{"formula": "Ba3Ga2SnO8", "sg": "P-3m1", "xc": "r2SCAN", "E_f [eV per atom]": -2.47}